Relaxed structures from a DFT study of an N vacancy near the interface of Al2SiO5 on GaN(0001)

They can include metastable forms and reference structures, such as a clean host or a free molecule. Learned potentials proposed many of the starting structures, and made any amorphous part.

A periodic cell (Al60Ga150H8N149O152Si30, charge -1), relaxed in HSE06:
549
Lattice="11.037 11.47 0 -11.92 11.47 0 0.5053 -0.5656 23.5528" pbc="T T T"
N -0.232 4.813 0.046
N 4.971 6.268 0.022
N 4.068 9.247 0.008
N -8.335 12.405 0.043
N 3.146 12.383 0.043
N 0.472 1.694 0.065
N -3.396 5.558 0.087
N -4.24 8.616 0.074
N 7.219 8.596 0.068
N -10.493 10.154 0.057
N -2.095 10.863 0.06
N 9.374 10.876 0.089
N 0.032 13.111 0.064
N 2.254 15.432 0.102
N -3.84 17.019 0.097
N -1.645 19.323 0.083
N 2.705 3.963 0.175
Ga 0.8 8.119 0.261
Ga -3.453 12.183 0.487
Ga 8.015 12.202 0.506
Ga -6.537 12.978 0.498
Ga 4.94 12.961 0.501
Ga 7.139 15.209 0.549
Ga 3.189 19.01 0.547
Ga -1.592 6.039 0.627
Ga -4.78 6.827 0.629
Ga -5.632 9.84 0.579
Ga 5.812 9.805 0.586
Ga 2.788 10.54 0.609
Ga -8.667 10.568 0.607
Ga -1.224 14.456 0.649
Ga -4.341 15.198 0.553
Ga -7.407 15.977 0.621
Ga 4.069 15.985 0.587
Ga 0.979 16.768 0.641
Ga -2.044 17.476 0.626
Ga -0.769 3.051 0.662
Ga 3.578 7.424 0.67
Ga -2.49 9.057 0.695
Ga -0.311 11.324 0.692
Ga -11.821 11.408 0.717
Ga -9.678 13.672 0.716
Ga 1.802 13.652 0.692
Ga -5.227 18.283 0.65
Ga 0.137 19.815 0.667
Ga -2.999 20.557 0.732
Ga 1.538 5.395 0.766
N -3.879 3.741 2.52
N -7.862 7.561 2.542
N 0.598 8.296 2.49
N -5.629 9.879 2.54
N 5.85 9.879 2.546
N -3.443 12.15 2.473
N 8.029 12.159 2.488
N -6.518 12.914 2.483
N 4.956 12.914 2.484
N -4.313 15.202 2.523
N -0.788 2.978 2.607
N -1.653 6.038 2.583
N -4.756 6.807 2.586
N -2.513 9.087 2.618
N -8.718 10.615 2.567
N 2.761 10.614 2.565
N -11.825 11.384 2.639
N -0.333 11.359 2.614
N -9.622 13.648 2.643
N 1.854 13.66 2.617
N -1.222 14.44 2.595
N -7.395 15.96 2.593
N 4.071 15.967 2.558
N 0.99 16.765 2.591
N -2.086 17.505 2.582
N -5.184 18.271 2.607
N 0.12 19.806 2.6
N -2.974 20.57 2.649
N 1.435 5.255 2.713
N 3.662 7.557 2.65
Ga -2.566 2.469 3.175
Ga 2.766 3.976 3.241
Ga -0.34 4.764 3.239
Ga -3.426 5.529 3.182
Ga -6.53 6.288 3.172
Ga 4.969 6.273 3.224
Ga 1.882 7.066 3.236
Ga -1.145 7.82 3.183
Ga -4.302 8.59 3.19
Ga 7.156 8.589 3.217
Ga -7.395 9.337 3.182
Ga 4.086 9.345 3.205
Ga -10.476 10.12 3.239
Ga 1.002 10.053 3.185
Ga -2.115 10.883 3.202
Ga 9.351 10.899 3.228
Ga -5.197 11.655 3.167
Ga 6.275 11.657 3.172
Ga -8.268 12.389 3.207
Ga 3.201 12.387 3.196
Ga 0.094 13.146 3.237
Ga -3.001 13.926 3.171
Ga -6.075 14.691 3.178
Ga 5.395 14.697 3.162
Ga 2.312 15.462 3.194
Ga -0.771 16.227 3.216
Ga -3.864 16.987 3.191
Ga 1.443 18.533 3.237
Ga -1.646 19.286 3.236
Ga 0.529 1.704 3.263
N -2.553 2.46 5.136
N -3.43 5.523 5.143
N -6.53 6.288 5.133
N -4.314 8.592 5.149
N -7.402 9.347 5.147
N -5.193 11.649 5.131
N 6.283 11.651 5.137
N -2.989 13.927 5.13
N -6.074 14.691 5.138
N 5.395 14.698 5.124
N 0.541 1.692 5.21
N 2.76 3.973 5.197
N -0.342 4.752 5.187
N 4.964 6.277 5.176
N 1.875 7.061 5.201
N -1.198 7.828 5.158
N 7.161 8.591 5.171
N 4.08 9.357 5.168
N -10.487 10.121 5.189
N 0.992 10.11 5.162
N -2.108 10.886 5.155
N 9.367 10.889 5.176
N -8.28 12.393 5.167
N 3.194 12.4 5.157
N 0.102 13.157 5.188
N 2.306 15.457 5.155
N -0.77 16.224 5.163
N -3.863 16.988 5.151
N 1.43 18.531 5.183
N -1.649 19.297 5.184
Ga 0.097 -0.092 5.832
Ga 2.317 2.198 5.825
Ga -0.792 2.974 5.795
Ga -3.878 3.736 5.763
Ga 4.524 4.498 5.795
Ga 1.436 5.268 5.789
Ga -1.658 6.044 5.768
Ga -4.766 6.8 5.759
Ga 6.721 6.796 5.783
Ga -7.831 7.565 5.794
Ga 3.648 7.565 5.796
Ga 0.561 8.339 5.819
Ga -2.54 9.092 5.774
Ga 8.928 9.098 5.797
Ga -5.64 9.862 5.78
Ga 5.834 9.868 5.798
Ga -8.718 10.614 5.821
Ga 2.75 10.616 5.811
Ga -0.337 11.367 5.808
Ga -3.428 12.152 5.785
Ga 8.042 12.16 5.794
Ga -6.519 12.918 5.784
Ga 4.953 12.922 5.776
Ga 1.872 13.675 5.803
Ga -1.225 14.438 5.78
Ga -4.312 15.199 5.77
Ga 4.073 15.977 5.767
Ga 0.996 16.738 5.792
Ga -2.095 17.502 5.777
Ga 0.117 19.811 5.826
N -0.783 2.972 7.746
N -3.878 3.732 7.72
N 4.51 4.505 7.745
N 1.437 5.27 7.745
N -1.65 6.041 7.717
N -4.775 6.798 7.714
N 6.713 6.797 7.733
N -7.833 7.562 7.741
N 3.651 7.563 7.747
N -2.547 9.094 7.736
N -5.651 9.868 7.738
N -3.42 12.155 7.738
N 8.054 12.157 7.746
N -6.535 12.927 7.732
N 4.942 12.931 7.726
N -1.22 14.445 7.733
N -4.314 15.199 7.725
N 4.063 15.98 7.722
N 0.997 16.744 7.74
N -2.085 17.506 7.721
N 0.089 -0.099 7.798
N 2.307 2.195 7.793
N 0.568 8.359 7.778
N 8.932 9.094 7.752
N 5.83 9.87 7.753
N -8.729 10.612 7.788
N 2.747 10.616 7.782
N -0.352 11.372 7.782
N 1.865 13.674 7.776
N 0.128 19.827 7.78
Ga -0.327 4.76 8.347
Ga -3.427 5.534 8.299
Ga -4.321 8.58 8.35
Ga -5.199 11.663 8.341
Ga 6.275 11.667 8.347
Ga -3.864 17 8.309
Ga 0.523 1.694 8.395
Ga -2.545 2.473 8.373
Ga 2.753 4.002 8.389
Ga -6.533 6.28 8.394
Ga 4.948 6.28 8.4
Ga 1.891 7.056 8.375
Ga -1.204 7.825 8.351
Ga 7.157 8.581 8.366
Ga -7.405 9.325 8.422
Ga 4.07 9.328 8.422
Ga -2.126 10.866 8.412
Ga 9.348 10.868 8.422
Ga -8.275 12.388 8.413
Ga 3.2 12.391 8.402
Ga 0.084 13.162 8.382
Ga -2.98 13.94 8.37
Ga -6.091 14.712 8.367
Ga 5.381 14.717 8.357
Ga 2.313 15.473 8.385
Ga -0.764 16.227 8.351
Ga 1.448 18.527 8.385
Ga -1.645 19.293 8.359
Ga -10.488 10.135 8.47
Ga 0.99 10.138 8.461
N -3.408 5.546 10.228
N -3.845 17.014 10.235
N -2.532 2.491 10.334
N -0.314 4.754 10.301
N 1.895 7.053 10.31
N -1.175 7.812 10.29
N -4.338 8.569 10.292
N 7.144 8.569 10.307
N -5.206 11.696 10.266
N 6.268 11.698 10.272
N 0.063 13.163 10.349
N -2.968 13.961 10.332
N -6.101 14.731 10.314
N 5.371 14.735 10.306
N -0.751 16.225 10.303
N 1.452 18.524 10.319
N -1.614 19.281 10.296
N 0.503 1.691 10.359
N 2.74 4.002 10.359
N -6.541 6.258 10.355
N 4.941 6.257 10.36
N -7.408 9.297 10.376
N 4.07 9.3 10.377
N -2.17 10.86 10.397
N 9.306 10.861 10.401
N -8.279 12.384 10.383
N 3.197 12.388 10.374
N 2.298 15.476 10.356
N -10.502 10.17 10.485
N 0.976 10.174 10.479
Ga -3.883 3.794 10.848
Ga -1.65 6.039 10.84
Ga -2.088 17.508 10.847
Ga 2.288 2.204 10.883
Ga 1.43 5.301 10.943
Ga -4.761 6.779 10.879
Ga 6.719 6.776 10.884
Ga 0.58 8.323 10.923
Ga -5.634 9.884 10.892
Ga 5.842 9.884 10.9
Ga -6.513 12.934 10.941
Ga 4.96 12.939 10.936
Ga 1.846 13.675 10.877
Ga -4.319 15.261 10.855
Ga 0.137 19.792 10.941
Ga -0.78 3.006 10.967
Ga 4.499 4.503 11.035
Ga -2.57 9.018 10.99
Ga 8.912 9.02 10.998
Ga -0.436 11.409 11.039
Ga 11.041 11.406 11.043
Ga -3.481 12.188 10.96
Ga 7.996 12.187 10.962
Ga -1.217 14.477 10.968
Ga 4.057 15.976 11.037
Ga 0.99 16.771 10.955
Ga -7.843 7.521 11.104
Ga 3.634 7.521 11.098
Ga -8.665 10.59 11.107
Ga 2.813 10.594 11.103
H -2.466 8.649 12.474
H -2.868 20.145 12.485
O 6.007 10.341 12.613
O -5.491 10.35 12.605
O 2.228 2.093 12.744
O -3.913 3.832 12.696
O -1.693 5.667 12.686
O -4.634 6.415 12.669
O 0.949 8.185 12.73
O 1.789 13.572 12.74
O -4.35 15.305 12.703
O -2.127 17.147 12.693
O -5.067 17.884 12.671
O 1.177 5.454 12.844
O -3.585 12.572 12.829
O 7.898 12.559 12.832
O -6.468 13.293 12.8
O 5.009 13.298 12.797
O 0.495 19.653 12.753
O -0.404 0.377 12.895
O -0.379 3.158 12.875
O 4.158 4.156 12.906
O 3.554 7.078 12.875
O -8.194 10.448 12.877
O 3.302 10.472 12.871
O -0.843 11.862 12.893
O -0.816 14.637 12.873
O 3.716 15.638 12.913
O 0.739 16.927 12.857
O 3.109 18.551 12.881
Al -4.817 13.745 13.424
Al 6.666 13.739 13.416
Al 0.608 1.776 13.504
Al -0.344 4.833 13.469
Al -3.292 5.439 13.491
Al 0.171 13.258 13.505
Al -0.785 16.308 13.484
Al -3.725 16.905 13.499
Al -8.06 13.712 13.6
Al 3.419 13.718 13.6
Al 2.146 6.65 13.772
Al 1.708 18.122 13.789
Al -2.424 11.677 13.881
Al 9.054 11.655 13.883
O -3.345 10.114 13.98
O 8.139 10.089 14.005
Si -5.029 10.091 14.086
Si 6.454 10.074 14.098
Si 0.546 8.819 14.158
Si 0.103 20.287 14.185
Al 6.357 7.042 14.272
Al -5.115 7.056 14.273
Si 4.277 4.763 14.432
O -0.989 8.911 14.442
O -10.151 10.201 14.438
O 1.344 10.19 14.422
Si -8.618 10.8 14.372
Si 2.869 10.808 14.368
Si 3.839 16.242 14.442
O -1.429 20.344 14.498
O -3.343 7.061 14.6
O 5.946 8.644 14.618
O -5.528 8.659 14.613
O -8.474 12.368 14.64
O 2.998 12.377 14.64
O -3.793 18.508 14.615
O 5.558 5.599 14.821
Al -2.644 8.662 14.829
O 5.117 17.086 14.828
O -2.766 4.504 14.88
Al 8.829 8.636 14.86
O -3.152 15.957 14.868
O 1.133 7.528 15.043
O 2.948 5.509 15.072
O -4.839 13.903 15.096
O 6.669 13.866 15.09
O -7.835 14.726 15.13
O 3.655 14.73 15.132
O 2.514 16.986 15.097
O 0.716 19.01 15.076
O 0.767 1.699 15.175
O -0.311 5.24 15.241
O -5.444 11.192 15.16
O 6.044 11.175 15.171
O 0.329 13.203 15.177
O -0.724 16.728 15.26
O 9.268 12.208 15.467
O -2.225 12.258 15.458
O -7.929 10.284 15.827
O 3.558 10.296 15.825
Si -1.735 4.751 16.016
Si -2.15 16.238 16.024
Al 0.082 6.747 16.405
O 8.598 9.243 16.423
O -2.866 9.307 16.381
Al -0.338 18.231 16.436
Al 1.058 0.808 16.559
Al -6.311 11.11 16.645
Al 0.632 12.322 16.566
Si -5.272 13.926 16.594
Si 6.233 13.904 16.585
Al 5.179 11.095 16.658
Al -8.317 13.873 16.739
Al 3.199 13.878 16.745
O -1.389 3.341 16.795
O 0.775 10.605 16.839
O -6.629 12.993 16.84
O 4.866 12.988 16.837
O -1.813 14.854 16.849
O 1.767 3.497 16.91
Al 2.771 5.033 16.935
O -10.707 10.566 16.869
O -1.78 6.097 16.958
Al -2.445 12.841 17.017
Al 9.044 12.84 17.005
O 1.332 14.988 16.956
Al 2.343 16.517 16.966
O -2.222 17.591 16.951
O 6.153 15.353 17.231
O 1.469 6.185 17.347
O -0.32 8.169 17.334
O -9.241 12.443 17.291
O 2.254 12.467 17.298
O -5.37 15.365 17.256
Al -8.823 10.635 17.376
Al 2.658 10.654 17.368
O 1.03 17.658 17.415
O -0.753 19.621 17.411
O -4.159 13.107 17.541
O 7.331 13.075 17.538
Al 0.223 3.228 17.635
O 3.911 6.6 17.631
Al -0.207 14.72 17.684
O 3.453 18.074 17.698
O 3.967 3.874 17.758
O 6.712 6.732 17.786
O -4.76 6.757 17.766
Si -3.331 9.719 17.813
Si 8.141 9.704 17.845
O 6.531 10.14 17.788
O -4.943 10.152 17.774
O 3.565 15.356 17.752
O -0.176 1.38 17.852
Si 0.393 9.436 17.915
O -0.612 12.873 17.866
Si -0.04 20.895 17.976
O 2.023 9.061 18.129
O -9.446 9.055 18.19
O -7.271 10.803 18.199
O 4.207 10.805 18.205
O -2.561 11.213 18.23
O 8.927 11.185 18.249
Al -3.484 18.198 18.241
Al -3.034 6.718 18.254
Al 2.43 7.333 18.351
Si -6.158 6.892 18.534
Si 5.301 6.883 18.528
Al 1.977 18.794 18.454
Al -6.419 15.558 18.631
Al 5.116 15.551 18.61
O -3.017 8.449 18.767
O 8.445 8.438 18.817
O -0.176 4.08 19.071
O -0.234 10.211 19.145
O -0.589 15.574 19.142
O 4.951 8.297 19.236
Al 5.414 10.04 19.227
Al -6.049 10.06 19.213
Al -1.165 11.632 19.241
O -0.656 21.686 19.204
O -2.636 5.292 19.287
O -6.513 8.306 19.259
Al 10.318 11.635 19.251
O -3.058 16.787 19.276
O -2.306 2.533 19.447
Al -4.385 13.234 19.411
Al 7.105 13.199 19.409
O -2.746 14.024 19.438
O 5.285 5.594 19.588
O 4.92 17.055 19.567
Si -1.68 4.08 19.666
O -5.734 14.313 19.672
O 5.76 14.289 19.654
Si -2.135 15.559 19.655
O 2.087 6.882 19.916
O -4.861 11.596 19.995
O 6.642 11.554 20.003
O 1.618 18.43 20.054
O -0.754 0.919 20.9
O -1.235 12.381 20.893
O -6.16 10.034 21.072
O 5.338 10.005 21.097
O -0.015 5.977 21.23
O 2.918 9.084 21.249
O 1.446 2.674 21.348
O -1.32 3.766 21.289
O -2.172 7.395 21.284
O -3.487 9.874 21.337
O -10.17 11.129 21.328
O 1.279 11.096 21.274
O -4.245 13.521 21.345
O 0.978 14.041 21.332
O -1.77 15.285 21.283
O 1.874 16.202 21.335
O -2.543 18.776 21.332
O -5.173 7.518 21.378
O 6.293 7.503 21.384
O 0.157 8.692 21.37
O -8.575 9.045 21.382
O 8.017 9.824 21.358
O 7.234 13.468 21.354
O 4.168 14.103 21.426
O -7.33 14.388 21.424
Al -2.026 2.132 21.541
Al -5.835 5.884 21.528
Si 2.28 6.619 21.48
Si -4.763 10.82 21.483
Si 6.742 10.78 21.493
Al -2.474 13.623 21.54
Si 5.802 14.415 21.523
Si -5.669 14.504 21.519
O -5.182 16.037 21.51
O 6.235 15.963 21.516
O -0.144 17.515 21.501
Si 1.948 17.834 21.51
O 3.584 18.158 21.521
O -0.225 20.138 21.477
O 2.216 4.936 21.614
Al 5.593 5.888 21.566
Al -6.893 8.447 21.56
Al 4.563 8.45 21.618
Al 0.028 15.707 21.606
Al 0.438 4.33 21.682
O 3.957 6.723 21.665
Al 7.893 8.112 21.722
Al -3.607 8.175 21.738
Al 0.876 1.066 21.754
Si -0.665 7.327 21.775
Si -9.974 9.616 21.836
Si 1.494 9.573 21.762
Al 0.391 12.457 21.76
Al 2.608 14.681 21.811
Al 3.017 3.392 21.888
Si -1.056 18.8 21.882
H -2.922 5.013 22.621
H -1.579 10.215 22.596
H 9.885 10.232 22.625
H -7.903 11.834 22.58
H 3.592 11.811 22.578
H -3.394 16.474 22.632
N -4.755 11.139 23.256
N 6.727 11.115 23.264
N -1.995 1.941 23.443
N -2.447 13.397 23.433
N -5.602 14.174 23.416
N 5.877 14.16 23.427
N 1.863 18 23.39
N -6.011 5.722 23.546
N -0.657 7.259 23.544
N -6.857 8.75 23.515
N 1.516 9.537 23.534
N -0.227 15.637 23.535
